crystal	space group	system	method	remark	result
WSSe	-	2D form	DFT-PBEsol	doubtful	ionization energy 5.84 eV
tetragonal Ta3MoGe4Si4	I4mm, tetragonal	-	DFT-PBE	-	energy of formation -0.27 eV/atom
HfSnPt2S8 (hafnium tin platinum sulfide)	-	2D form	SevenNet-l3i5+D3(BJ) (machine-learned potential)	-	energy of mixing from HfPtS4 and SnPtS4 as such sheets 6.332 meV/atom
monoclinic CdBiO2Cl	P2_1/m, monoclinic	2D form, 2 layers	HSE06@PBE	-	ionization energy 7.93 eV
AlN (aluminum nitride)	-	neutral missing N atom in a sheet, 32-atom cell	HSE06+D3(BJ)	-	electron affinity 2.30 eV
monoclinic Zn4S2SeTe	Cm, monoclinic	-	Stillinger-Weber (force field)	-	lowest optical phonon at the zone centre (negative if imaginary) 80.30 cm⁻¹
tetragonal Mo5Si3	I4/mcm	In substituting for Si (next to 8 Mo and 2 Si), 8.33% In	DFT-PBEsol	-	density of states within about 0.4 eV of the Fermi level 0.616 states/eV per atom
monoclinic PdNiSi2 (palladium nickel silicide)	P2_1/m, monoclinic	-	MACE-MPA-0 (machine-learned potential)	-	volume 13.4 Å³/atom